{"compound": "TiW7", "space_group": "R-3m", "method": "DFT (r2SCAN)", "reflectance at 450 nm [%]": 52, "reflectance at 550 nm [%]": 55, "reflectance at 633 nm [%]": 59, "reflectance at 650 nm [%]": 60}
{"compound": "Mg2NiAu8", "space_group": "Immm", "method": "DFT (r2SCAN)", "reflectance at 450 nm [%]": 61, "reflectance at 550 nm [%]": 71, "reflectance at 633 nm [%]": 73, "reflectance at 650 nm [%]": 73}
{"compound": "Mg₈SnBi₂", "space_group": "C2/m", "method": "DFT (r2SCAN)", "reflectance at 450 nm [%]": 70, "reflectance at 550 nm [%]": 68, "reflectance at 633 nm [%]": 67, "reflectance at 650 nm [%]": 66}
{"compound": "In₄Se", "space_group": "I4/m", "method": "r2SCAN+rVV10", "reflectance at 450 nm [%]": 72, "reflectance at 550 nm [%]": 71, "reflectance at 633 nm [%]": 68, "reflectance at 650 nm [%]": 68}
{"compound": "VCuGe₂", "space_group": "P4/nmm", "method": "DFT (r2SCAN)", "reflectance at 450 nm [%]": 49, "reflectance at 550 nm [%]": 56, "reflectance at 633 nm [%]": 56, "reflectance at 650 nm [%]": 57}
{"compound": "NbNi₅", "space_group": "F4̄3m", "method": "DFT (r2SCAN)", "reflectance at 450 nm [%]": 61, "reflectance at 550 nm [%]": 59, "reflectance at 633 nm [%]": 63, "reflectance at 650 nm [%]": 65}
{"compound": "YbMnGe", "space_group": "P6̄2m", "method": "DFT (r2SCAN)", "reflectance at 450 nm [%]": 47, "reflectance at 550 nm [%]": 49, "reflectance at 633 nm [%]": 48, "reflectance at 650 nm [%]": 48}
{"compound": "V₆Mo", "space_group": "R3̄", "method": "DFT (r2SCAN)", "reflectance at 450 nm [%]": 52, "reflectance at 550 nm [%]": 56, "reflectance at 633 nm [%]": 56, "reflectance at 650 nm [%]": 56}
{"compound": "LaAg₄Sn", "space_group": "F4̄3m", "method": "DFT (r2SCAN)", "reflectance at 450 nm [%]": 64, "reflectance at 550 nm [%]": 69, "reflectance at 633 nm [%]": 68, "reflectance at 650 nm [%]": 69}
{"compound": "LiRhPtGa", "space_group": "F4̄3m", "method": "DFT (r2SCAN)", "reflectance at 450 nm [%]": 55, "reflectance at 550 nm [%]": 57, "reflectance at 633 nm [%]": 58, "reflectance at 650 nm [%]": 58}
{"compound": "Zr₃Tc₂Al", "space_group": "P4/mmm", "method": "DFT (r2SCAN)", "reflectance at 450 nm [%]": 58, "reflectance at 550 nm [%]": 56, "reflectance at 633 nm [%]": 53, "reflectance at 650 nm [%]": 53}
{"compound": "BaCu₈P₄", "space_group": "I4/m", "method": "DFT (r2SCAN)", "reflectance at 450 nm [%]": 41, "reflectance at 550 nm [%]": 39, "reflectance at 633 nm [%]": 37, "reflectance at 650 nm [%]": 37}
{"compound": "Sc₅AsSe₅", "space_group": "C2/m", "method": "DFT (r2SCAN)", "reflectance at 450 nm [%]": 31, "reflectance at 550 nm [%]": 24, "reflectance at 633 nm [%]": 20, "reflectance at 650 nm [%]": 19}
{"compound": "BaPd₃Sb", "space_group": "Imma", "method": "DFT (r2SCAN)", "reflectance at 450 nm [%]": 51, "reflectance at 550 nm [%]": 48, "reflectance at 633 nm [%]": 52, "reflectance at 650 nm [%]": 51}
{"compound": "Ba₂Si (dibarium silicide)", "space_group": "P6̄2m", "method": "DFT (r2SCAN)", "reflectance at 450 nm [%]": 47, "reflectance at 550 nm [%]": 46, "reflectance at 633 nm [%]": 49, "reflectance at 650 nm [%]": 50}
{"compound": "YScNi₂Al", "space_group": "Imm2", "method": "DFT (r2SCAN)", "reflectance at 450 nm [%]": 49, "reflectance at 550 nm [%]": 51, "reflectance at 633 nm [%]": 52, "reflectance at 650 nm [%]": 54}
{"compound": "LaRu2SiAs", "space_group": "I4mm", "method": "DFT (r2SCAN)", "reflectance at 450 nm [%]": 42, "reflectance at 550 nm [%]": 45, "reflectance at 633 nm [%]": 42, "reflectance at 650 nm [%]": 42}
{"compound": "Mg₂AgGa₉", "space_group": "P4/mmm", "method": "DFT (r2SCAN)", "reflectance at 450 nm [%]": 85, "reflectance at 550 nm [%]": 85, "reflectance at 633 nm [%]": 89, "reflectance at 650 nm [%]": 89}
{"compound": "Ca2Cu4ZnGe3", "space_group": "P-4m2", "method": "DFT (r2SCAN)", "reflectance at 450 nm [%]": 50, "reflectance at 550 nm [%]": 58, "reflectance at 633 nm [%]": 65, "reflectance at 650 nm [%]": 66}
{"compound": "SrMg₂GaGe", "space_group": "I4mm", "method": "DFT (r2SCAN)", "reflectance at 450 nm [%]": 45, "reflectance at 550 nm [%]": 54, "reflectance at 633 nm [%]": 54, "reflectance at 650 nm [%]": 54}
{"compound": "La₂Cu", "space_group": "I4/mmm", "method": "DFT (r2SCAN)", "reflectance at 450 nm [%]": 58, "reflectance at 550 nm [%]": 63, "reflectance at 633 nm [%]": 63, "reflectance at 650 nm [%]": 62}
{"compound": "Ca₃AuIn₃Si₂", "space_group": "P6̄2m", "method": "DFT (r2SCAN)", "reflectance at 450 nm [%]": 58, "reflectance at 550 nm [%]": 61, "reflectance at 633 nm [%]": 56, "reflectance at 650 nm [%]": 54}
{"compound": "ScCuB", "space_group": "Cmcm", "method": "DFT (r2SCAN)", "reflectance at 450 nm [%]": 46, "reflectance at 550 nm [%]": 45, "reflectance at 633 nm [%]": 47, "reflectance at 650 nm [%]": 47}
{"compound": "ZrTaAl2", "space_group": "Pnma", "method": "DFT (r2SCAN)", "reflectance at 450 nm [%]": 47, "reflectance at 550 nm [%]": 50, "reflectance at 633 nm [%]": 51, "reflectance at 650 nm [%]": 51}